Compound  Space group  Case  Functional  Remark  Seebeck coefficient at 900 K (doping 1e+18 per cm³) [μV/K]  Seebeck coefficient at 900 K (doping 1e+19 per cm³) [μV/K]  Seebeck coefficient at 900 K (doping 1e+20 per cm³) [μV/K]  Seebeck coefficient at 900 K (doping 1e+21 per cm³) [μV/K]
Cd2TeSe  P3m1, #156  p-type carriers  r2SCAN + SOC  The undoped crystal's own electrons and holes change the coefficient by 10 μV/K or more up to 10¹⁸ per cm³ at 600 K and up to 10¹⁹ at 900 K, and the second set's often at heavier doping and lower temperature too. Those values, of which some even have their sign reversed, hang on the gap, and on giving electrons and holes the same relaxation time. r2SCAN usually makes a gap too narrow. HSE06 gives these bands a gap of 0.78 eV  -67  336  203  80
orthorhombic barium titanate  -  p-type carriers  r2SCAN + SOC  -  830  632  434  239
KInP2S7  C2  holes  r2SCAN + SOC  -  752  554  355  159
AlVMoO7  Pnma, #62  mobile electrons  HSE06 + SOC  -  -759  -561  -361  -154
ZnGaSnSb3  Imm2, #44  mobile electrons  r2SCAN + SOC  The undoped crystal's own electrons and holes change the coefficient by 10 μV/K or more up to 10¹⁹ per cm³ at 300 K, up to 10¹⁹ at 600 K and up to 10²⁰ at 900 K, and the second set's often at heavier doping and lower temperature too. Those values hang on the gap, and on giving electrons and holes the same relaxation time. r2SCAN can close a real gap  -98  -117  -157  -61
LiAlSe2  Pna21  holes  HSE06 + SOC  -  707  509  314  138
InSeF  C2/m  holes  HSE06 + SOC  -  698  499  302  111
strontium orthotitanate  P21/c, #14  mobile electrons  r2SCAN + SOC  -  -787  -589  -392  -203